ScSi2 in Cmcm, No. 63 | r²SCAN (remark: doubtful: two programs disagree under PBEsol) | b-axis length: 14.71 Å
InAlS2 in Ima2, No. 46 | DFT-LDA | atomic volume: 22.3 Å^3/atom